formula & symmetry & case & theory & remark & result & experiment \\
\hline
CuKNa$_{4}$O$_{2}$Se & P4/mmm & - & r2SCAN meta-GGA & - & electron band mass 0.68 m_0 & - \\
ordered SnSSe$_{0.5}$Te$_{0.5}$ & P3m1 & +0.5% uniaxial strain parallel to [1$\bar{1}$00] & LDA (VWN) & - & N(E) within ~0.2 eV of E$_{F}$ 0.232 states/eV per atom & - \\
CaF$_{6}$Pb & R$\bar{3}$ & - & SevenNet-l3i5 (machine-learned potential) & doubtful: the cell is unstable against strain in DFT & C11 9.64 GPa; C12 79.60 GPa; C13 16.01 GPa; C33 86.40 GPa; C44 -28.10 GPa & - \\
Ge$_{2}$IrRu & P4/mmm & - & r2SCAN meta-GGA & - & ab-plane ρ × λ 8.566 10⁻¹⁶ Ω m²; c-axis resistivity–mean free path product 10.79 10⁻¹⁶ Ω m² & - \\
ordered SrZn$_{0.5}$Cd$_{0.5}$OSe & Cm & - & BEEF-vdW & - & electron band mass 0.23 m_0 & - \\
Rb2OsO2F4 & C2/m & +0.75% shear strain between [010] and [100] & HSE06 hybrid DFT & - & calculated minimum direct band gap 3.181 eV & - \\
N$_{3}$Na & R$\bar{3}$m & initial structure: R3m & r2SCAN meta-GGA & - & mass density 1.903 g/cm^3; ⟨d$_{NN}$⟩ 1.504 Å; a-axis lattice constant 3.589 Å; unit-cell parameter c 15.26 Å; shortest interatomic distance involving Na 2.481 Å & density = 1.853 g/cm³ (hexagonal), a = 3.63, c = 15.2 Å (NaHF2 type, hexagonal axes) \\
GaAl3As2Sb2 & P3m1 & +1.12% shear strain between [0001] and [11-20] & HSE06 hybrid DFT & - & calculated minimum direct band gap 0.418 eV; total energy per atom referenced to zero strain 0.313 meV atom⁻¹; tangential stress 0.344 GPa & - \\
LiPPd & F$\bar{4}$3m & fixed CuPdP cell & GGA-PBEsol & - & electron-phonon coupling strength λ 0.666; average distance an electron travels between collisions at room temperature 5.210 nm & - \\
AgAu$_{2}$CaZn$_{2}$ & P$\bar{3}$m1 & - & PBEsol+D3 & - & N(E) within ~0.2 eV of E$_{F}$ 0.308 states/eV per atom & - \\
In$_{2}$O$_{4}$Sr & Pnma & (010)-plane biaxial strain: -1% & r2SCAN meta-GGA & without LO-TO splitting & ω$_{max}$(Γ) 615 cm⁻¹ & - \\
CaAg2In & Fm-3m & at 4.5 GPa & GGA-PBEsol & - & N(E) within ~0.2 eV of E$_{F}$ 0.419 states/eV per atom; mean Fermi speed 8.010 10⁵ m/s & - \\